First-principles data

With r2SCAN meta-GGA, we obtain for CoGaGe [No. 129] an interband part of Im ε(ω) at a photon energy of 0.5 eV of 21, an interband part of Im ε(ω) at a photon energy of 0.75 eV of 21, an interband part of Im ε(ω) at a photon energy of 1 eV of 11, an interband part of Im ε(ω) at a photon energy of 1.25 eV of 11, an interband part of Im ε(ω) at a photon energy of 1.5 eV of 11 and an interband part of Im ε(ω) at a photon energy of 2 eV of 14.
With r2SCAN meta-GGA, we obtain for Sc2MgAu2 [P4/mbm] an interband part of Im ε(ω) at a photon energy of 0.5 eV of 68, an interband part of Im ε(ω) at a photon energy of 0.75 eV of 42, an interband part of Im ε(ω) at a photon energy of 1 eV of 36, an interband part of Im ε(ω) at a photon energy of 1.25 eV of 26, an interband part of Im ε(ω) at a photon energy of 1.5 eV of 19 and an interband part of Im ε(ω) at a photon energy of 2 eV of 16.
Calculations on AgAu2CuMg2Zr2 [No. 115] with r2SCAN meta-GGA yield an interband part of Im ε(ω) at a photon energy of 0.5 eV of 42, an interband part of Im ε(ω) at a photon energy of 0.75 eV of 47, an interband part of Im ε(ω) at a photon energy of 1 eV of 35, an interband part of Im ε(ω) at a photon energy of 1.25 eV of 28, an interband part of Im ε(ω) at a photon energy of 1.5 eV of 20 and an interband part of Im ε(ω) at a photon energy of 2 eV of 15.
Calculations on RhSi3Y [No. 107] with r2SCAN meta-GGA yield an interband part of Im ε(ω) at a photon energy of 0.5 eV of 30, an interband part of Im ε(ω) at a photon energy of 0.75 eV of 39, an interband part of Im ε(ω) at a photon energy of 1 eV of 31, an interband part of Im ε(ω) at a photon energy of 1.25 eV of 28, an interband part of Im ε(ω) at a photon energy of 1.5 eV of 34 and an interband part of Im ε(ω) at a photon energy of 2 eV of 23.
Calculations on ZnIn6Bi [C2/m] with r2SCAN meta-GGA yield an interband part of Im ε(ω) at a photon energy of 0.5 eV of 159, an interband part of Im ε(ω) at a photon energy of 0.75 eV of 97, an interband part of Im ε(ω) at a photon energy of 1 eV of 69, an interband part of Im ε(ω) at a photon energy of 1.25 eV of 51, an interband part of Im ε(ω) at a photon energy of 1.5 eV of 42 and an interband part of Im ε(ω) at a photon energy of 2 eV of 24.
With r2SCAN meta-GGA, we obtain for Ag9La3Pd2 [No. 71] an interband part of Im ε(ω) at a photon energy of 3 eV of 9.3 and an interband part of Im ε(ω) at a photon energy of 5 eV of 5.9.
Calculations on BiLa3O [No. 221] with r2SCAN+rVV10 yield an interband part of Im ε(ω) at a photon energy of 0.5 eV of 46, an interband part of Im ε(ω) at a photon energy of 0.75 eV of 27, an interband part of Im ε(ω) at a photon energy of 1 eV of 20, an interband part of Im ε(ω) at a photon energy of 1.25 eV of 18, an interband part of Im ε(ω) at a photon energy of 1.5 eV of 10 and an interband part of Im ε(ω) at a photon energy of 2 eV of 6.8.
Calculations on InLa4Zn3 [No. 166] with r2SCAN meta-GGA yield an interband part of Im ε(ω) at a photon energy of 0.5 eV of 52, an interband part of Im ε(ω) at a photon energy of 0.75 eV of 32, an interband part of Im ε(ω) at a photon energy of 1 eV of 34, an interband part of Im ε(ω) at a photon energy of 1.25 eV of 36, an interband part of Im ε(ω) at a photon energy of 1.5 eV of 28 and an interband part of Im ε(ω) at a photon energy of 2 eV of 22.
With r2SCAN meta-GGA, we obtain for D019 Co3Mo an interband part of Im ε(ω) at a photon energy of 3 eV of 29 and an interband part of Im ε(ω) at a photon energy of 5 eV of 8.7.
With r2SCAN meta-GGA, we obtain for Mn4Ta5Ti [No. 123] an interband part of Im ε(ω) at a photon energy of 3 eV of 26 and an interband part of Im ε(ω) at a photon energy of 5 eV of 15.
Calculations on YPt2Cu3 [P6/mmm] with r2SCAN meta-GGA yield an interband part of Im ε(ω) at a photon energy of 0.5 eV of 165, an interband part of Im ε(ω) at a photon energy of 0.75 eV of 61, an interband part of Im ε(ω) at a photon energy of 1 eV of 26, an interband part of Im ε(ω) at a photon energy of 1.25 eV of 19, an interband part of Im ε(ω) at a photon energy of 1.5 eV of 17 and an interband part of Im ε(ω) at a photon energy of 2 eV of 15.
With r2SCAN+rVV10, we obtain for RhGeTe4 [C2/m] an interband part of Im ε(ω) at a photon energy of 0.5 eV of 38, an interband part of Im ε(ω) at a photon energy of 0.75 eV of 39, an interband part of Im ε(ω) at a photon energy of 1 eV of 37, an interband part of Im ε(ω) at a photon energy of 1.25 eV of 42, an interband part of Im ε(ω) at a photon energy of 1.5 eV of 35 and an interband part of Im ε(ω) at a photon energy of 2 eV of 26.
Calculations on Ir7La3Zn2 [No. 166] with r2SCAN meta-GGA yield an interband part of Im ε(ω) at a photon energy of 0.5 eV of 93, an interband part of Im ε(ω) at a photon energy of 0.75 eV of 70, an interband part of Im ε(ω) at a photon energy of 1 eV of 53, an interband part of Im ε(ω) at a photon energy of 1.25 eV of 48, an interband part of Im ε(ω) at a photon energy of 1.5 eV of 44 and an interband part of Im ε(ω) at a photon energy of 2 eV of 26.
Calculations on Al4HoNi [No. 63] with r2SCAN meta-GGA yield an interband part of Im ε(ω) at a photon energy of 3 eV of 18 and an interband part of Im ε(ω) at a photon energy of 5 eV of 8.1.
Calculations on ScPd7Si2 [I4/mmm] with r2SCAN meta-GGA yield an interband part of Im ε(ω) at a photon energy of 3 eV of 13 and an interband part of Im ε(ω) at a photon energy of 5 eV of 7.2.
With r2SCAN meta-GGA, we obtain for BaCa2Ga2Al2 [R-3m] an interband part of Im ε(ω) at a photon energy of 3 eV of 12 and an interband part of Im ε(ω) at a photon energy of 5 eV of 5.4.
Calculations on Cr3Ru [P4/mmm] with r2SCAN meta-GGA yield an interband part of Im ε(ω) at a photon energy of 3 eV of 31 and an interband part of Im ε(ω) at a photon energy of 5 eV of 12.
With r2SCAN meta-GGA, we obtain for AlPt9Y2 [No. 65] an interband part of Im ε(ω) at a photon energy of 0.5 eV of 80, an interband part of Im ε(ω) at a photon energy of 0.75 eV of 55, an interband part of Im ε(ω) at a photon energy of 1 eV of 46, an interband part of Im ε(ω) at a photon energy of 1.25 eV of 41, an interband part of Im ε(ω) at a photon energy of 1.5 eV of 28 and an interband part of Im ε(ω) at a photon energy of 2 eV of 24.
With r2SCAN meta-GGA, we obtain for BaRhIn2 [Cmcm] an interband part of Im ε(ω) at a photon energy of 0.5 eV of 49, an interband part of Im ε(ω) at a photon energy of 0.75 eV of 36, an interband part of Im ε(ω) at a photon energy of 1 eV of 32, an interband part of Im ε(ω) at a photon energy of 1.25 eV of 27, an interband part of Im ε(ω) at a photon energy of 1.5 eV of 16 and an interband part of Im ε(ω) at a photon energy of 2 eV of 13.
Calculations on PdRh2Te6 [No. 162] with r2SCAN+rVV10 yield an interband part of Im ε(ω) at a photon energy of 3 eV of 12 and an interband part of Im ε(ω) at a photon energy of 5 eV of 4.4.
With r2SCAN meta-GGA, we obtain for Pd2Si2Sr [No. 70] an interband part of Im ε(ω) at a photon energy of 3 eV of 5.4 and an interband part of Im ε(ω) at a photon energy of 5 eV of 6.3.
Calculations on NbSSe [No. 187] with r2SCAN+rVV10 yield an interband part of Im ε(ω) at a photon energy of 3 eV of 10 and an interband part of Im ε(ω) at a photon energy of 5 eV of 13.
Calculations on CoNiSc [No. 74] with r2SCAN meta-GGA yield an interband part of Im ε(ω) at a photon energy of 0.5 eV of 58, an interband part of Im ε(ω) at a photon energy of 0.75 eV of 64, an interband part of Im ε(ω) at a photon energy of 1 eV of 48, an interband part of Im ε(ω) at a photon energy of 1.25 eV of 42, an interband part of Im ε(ω) at a photon energy of 1.5 eV of 36 and an interband part of Im ε(ω) at a photon energy of 2 eV of 25.
Calculations on Al3Au4GeLa2 [No. 115] with r2SCAN meta-GGA yield an interband part of Im ε(ω) at a photon energy of 0.5 eV of 59, an interband part of Im ε(ω) at a photon energy of 0.75 eV of 31, an interband part of Im ε(ω) at a photon energy of 1 eV of 27, an interband part of Im ε(ω) at a photon energy of 1.25 eV of 21, an interband part of Im ε(ω) at a photon energy of 1.5 eV of 18 and an interband part of Im ε(ω) at a photon energy of 2 eV of 21.
Calculations on BaPd6Au6 [Immm] with r2SCAN meta-GGA yield an interband part of Im ε(ω) at a photon energy of 3 eV of 11 and an interband part of Im ε(ω) at a photon energy of 5 eV of 5.6.
Calculations on Ta4BS5 [C2/m] with r2SCAN meta-GGA yield an interband part of Im ε(ω) at a photon energy of 0.5 eV of 8.9, an interband part of Im ε(ω) at a photon energy of 0.75 eV of 3.6, an interband part of Im ε(ω) at a photon energy of 1 eV of 2.5, an interband part of Im ε(ω) at a photon energy of 1.25 eV of 3.4, an interband part of Im ε(ω) at a photon energy of 1.5 eV of 7.7 and an interband part of Im ε(ω) at a photon energy of 2 eV of 14.
Calculations on BaPtCd2 [Cmcm] with r2SCAN meta-GGA yield an interband part of Im ε(ω) at a photon energy of 0.5 eV of 37, an interband part of Im ε(ω) at a photon energy of 0.75 eV of 35, an interband part of Im ε(ω) at a photon energy of 1 eV of 33, an interband part of Im ε(ω) at a photon energy of 1.25 eV of 22, an interband part of Im ε(ω) at a photon energy of 1.5 eV of 15 and an interband part of Im ε(ω) at a photon energy of 2 eV of 17.
With r2SCAN meta-GGA, we obtain for Au4HfMg [No. 12] an interband part of Im ε(ω) at a photon energy of 3 eV of 12 and an interband part of Im ε(ω) at a photon energy of 5 eV of 8.9.
Calculations on CaCu5Ga7 [No. 44] with r2SCAN meta-GGA yield an interband part of Im ε(ω) at a photon energy of 3 eV of 15 and an interband part of Im ε(ω) at a photon energy of 5 eV of 6.7.
With r2SCAN meta-GGA, we obtain for Co4S8Zn [No. 216] an interband part of Im ε(ω) at a photon energy of 0.5 eV of 45, an interband part of Im ε(ω) at a photon energy of 0.75 eV of 11, an interband part of Im ε(ω) at a photon energy of 1 eV of 9.7, an interband part of Im ε(ω) at a photon energy of 1.25 eV of 7.7, an interband part of Im ε(ω) at a photon energy of 1.5 eV of 10 and an interband part of Im ε(ω) at a photon energy of 2 eV of 10.
Calculations on AlAu4Cu2Sn [No. 166] with r2SCAN meta-GGA yield an interband part of Im ε(ω) at a photon energy of 3 eV of 11 and an interband part of Im ε(ω) at a photon energy of 5 eV of 4.8.
With r2SCAN meta-GGA, we obtain for PdPtRuTa [No. 47] an interband part of Im ε(ω) at a photon energy of 0.5 eV of 25, an interband part of Im ε(ω) at a photon energy of 0.75 eV of 32, an interband part of Im ε(ω) at a photon energy of 1 eV of 37, an interband part of Im ε(ω) at a photon energy of 1.25 eV of 33, an interband part of Im ε(ω) at a photon energy of 1.5 eV of 34 and an interband part of Im ε(ω) at a photon energy of 2 eV of 43.